DFT results

Q: What does DFT (PBEsol) give for Ge₂ZrHfO₆ (Pmm2, no. 25)?
A: The theoretical band gap is 1.40 eV.